At the r²SCAN ΔSCF on r²SCAN+rVV10 geometries level, an In atom (bonded to 3 C, and to N of the surface) of intact adsorbed InMe3 on bare TiN(100) (coverage 0.86 per nm²) (remark: not checked against measurements; the hole is probably overscreened in this small cell) shows a core-level In 3d5/2 binding-energy shift (relative to In bonded to 3 C in gaseous InMe3, after adding the adsorbate-free surface's work function) of -2.76 eV and a final-state (screening) part of the In 3d5/2 shift (relative to In bonded to 3 C in gaseous InMe3, after adding the adsorbate-free surface's work function) of -2.19 eV.